DFT (PBEsol) gives the neutral O vacancy (V_O) (next to 1 Mg and 3 Zn) in MgZnO2 [P3m1] (36-atom cell, μi = μi(pure element)) a defect formation energy of 4.31 eV.

r2SCAN meta-GGA gives a neutral S antisite on the Se site (S_Se) (site 2 of 2) in Pt2SSe2Te [P3m1] (24-atom cell, μi = μi(pure element)) (remark: doubtful: it includes the strain energy of another functional's geometry) a defect formation energy of -0.01 eV.

MACE-MPA-0 (machine-learned potential) gives the neutral Ge vacancy (V_Ge) (site 3 of 4) in GeSi3 [P3m1] (48-atom simulation cell, Si-rich chemical potentials) a defect formation energy of 2.20 eV.

DFT (PBEsol) predicts that a neutral Te-on-Mo antisite (next to 2 Mo, 1 Se and 5 Te) in a sheet of Mo4SSeTe6 (24-atom cell, from the pure elements) has a defect formation energy of 2.81 eV.

RPBE predicts that a neutral H interstitial in WMo [Cmme] (36-atom cell, Mo-rich) (remark: doubtful: it includes the strain energy of another functional's geometry) has a defect formation energy of 0.85 eV.

SevenNet-l3i5 (machine-learned potential) predicts that the neutral In vacancy (V_In) (next to 6 In and 6 Ti) in ZrTiInN [P-6m2] (32-atom cell, μi = μi(pure element)) has a defect formation energy of 1.87 eV.

PW91 predicts that a neutral Ga antisite on the Al site (Ga_Al) (site 3 of 3) in GaAl5N6 [R3] (48-atom cell, μi = μi(pure element)) (remark: doubtful: it includes the strain energy of another functional's geometry) has a defect formation energy of 2.01 eV.

DFT (PBEsol) predicts that the neutral C vacancy (V_C) (next to 5 Ta and 1 Zr) in ZrTa4C5 [C2/m] (30-atom cell, μi = μi(pure element)) has a defect formation energy of 0.61 eV.

PET-OMAD-S (machine-learned potential) gives a neutral Se antisite on the S site (Se_S) in TaMoSSe3 [P3m1] (24-atom cell, μi = μi(pure element)) (remark: doubtful: it includes the strain energy of another functional's geometry) a defect formation energy of 0.53 eV.

DFT (PBEsol) gives neutral interstitial H (H_i) in bcc Rb (32-atom cell, μi = μi(pure element)) a defect formation energy of -0.01 eV.

DFT (PBE) predicts that the neutral Mn vacancy (V_Mn) in MnSe [R-3m] (28-atom simulation cell, Se-rich chemical potentials) has a defect formation energy of -0.28 eV.

optB88-vdW predicts that the neutral Se vacancy (V_Se) (site 3 of 4) in TaW3Se4Te4 [P3m1] (36-atom cell, μi = μi(pure element)) (remark: doubtful: it includes the strain energy of another functional's geometry) has a defect formation energy of 3.21 eV.

PBE+D3(BJ) predicts that a neutral In antisite on the Te site (In_Te) (next to 3 Ga) in In3GaTe2Se2 [P3m1] (32-atom cell, μi = μi(pure element)) has a defect formation energy of 1.91 eV.

MACE-MPA-0 (machine-learned potential) gives the neutral Cu vacancy (V_Cu) in ThCu2Si2 [I4/mmm] (25-atom cell, μi = μi(pure element)) a defect formation energy of 1.04 eV.

DFT (PBEsol) predicts that a neutral Ba self-interstitial (Ba_i) in Ba3P4 [Cc] (28-atom simulation cell, P-rich chemical potentials) (remark: doubtful: it includes the strain energy of another functional's geometry) has a defect formation energy of 3.22 eV.

MACE-MPA-0+D3(BJ) (machine-learned potential) gives a neutral Br vacancy in BeBr2 [Ibam] (30-atom cell, Be-rich) a defect formation energy of 1.29 eV.

DFT (PBEsol) predicts that a neutral N self-interstitial (N_i) in Zr6CN5 [P2/m] (24-atom cell, μi = μi(pure element)) has a defect formation energy of 2.54 eV.

DFT (PBE) gives a neutral Ge antisite on the Si site (Ge_Si) (site 2 of 5) in Ge3Si5 [Cm] (32-atom simulation cell, Si-rich chemical potentials) (remark: doubtful: it includes the strain energy of another functional's geometry) a defect formation energy of -0.03 eV.

DFT (PBE) gives the neutral Na vacancy (V_Na) in NaBi [P4/mmm] (32-atom simulation cell, Bi-rich chemical potentials) a defect formation energy of 0.38 eV.

DFT (PBEsol) predicts that a neutral O interstitial in CaF2 [Fm-3m] (48-atom cell, F-rich) has a defect formation energy of 3.55 eV.

DFT (PBE) predicts that the neutral S vacancy (V_S) in CsLiSO4 [P6_3] (28-atom cell, μi = μi(pure element)) has a defect formation energy of 13.50 eV.

PET-OMat-S (machine-learned potential) predicts that a neutral Co vacancy in RhCo [P-6m2] (under +2% of biaxial strain in the (0001) plane, 36-atom cell, Co-rich) has a defect formation energy of 1.47 eV.

r2SCAN meta-GGA predicts that a neutral Bi antisite on the S site (Bi_S) in alpha-NaFeO2-type KBiS2 (28-atom cell, μi = μi(pure element)) has a defect formation energy of 3.10 eV.

DFT (PBEsol) gives the neutral Mo vacancy (V_Mo) in MoAlB MAB phase [Cmcm] (30-atom cell, μi = μi(pure element)) a defect formation energy of 2.89 eV.

MACE-MPA-0 (machine-learned potential) predicts that a neutral In antisite on the Sc site (In_Sc) (site 1 of 2) in Sc2InGaO6 [R3] (40-atom cell, μi = μi(pure element)) has a defect formation energy of 4.89 eV.

MACE-MPA-0 (machine-learned potential) gives the neutral Rh vacancy (V_Rh) in RuRhAl2 [P4/mmm] (32-atom cell, μi = μi(pure element)) a defect formation energy of 2.37 eV.

SevenNet-0 (machine-learned potential) gives neutral interstitial O (O_i) in cubic TaC (32-atom simulation cell, Ta-rich chemical potentials) a defect formation energy of 0.60 eV.

RPBE predicts that a neutral I antisite on the Cl site (I_Cl) in Li2ClI [R-3m] (28-atom cell, μi = μi(pure element)) (remark: doubtful: it includes the strain energy of another functional's geometry) has a defect formation energy of 1.29 eV.

r2SCAN meta-GGA gives the neutral Hg vacancy (V_Hg) in CdHgSSe [R3m] (28-atom cell, μi = μi(pure element)) (remark: doubtful: it includes the strain energy of another functional's geometry) a defect formation energy of 2.65 eV.

DFT (PBE) gives a neutral Li interstitial in LiPtF6 [R-3] (32-atom cell, from the pure elements) a defect formation energy of -5.38 eV.

PET-OMat-S+D3(BJ) (machine-learned potential) gives the neutral Mg vacancy (V_Mg) in MgCdZnO3 [P3m1] (24-atom cell, μi = μi(pure element)) a defect formation energy of 8.46 eV.

rev-vdW-DF2 predicts that a neutral Si vacancy (next to 5 Si and 5 W) in TaW2Si6 [C2/m] (27-atom cell, from the pure elements) (remark: doubtful: it includes the strain energy of another functional's geometry) has a defect formation energy of 2.55 eV.